First-principles data

* Nb$_5$Sb [Cmmm]: r2SCAN density of states N(E) averaged over approximately E$_F$ ± 0.2 eV 0.760 states/eV per atom
* ScBi$_2$S$_4$ [R$\bar{3}$m]: LDA density of states N(E) averaged over approximately E$_F$ ± 0.2 eV 0.425 states/eV per atom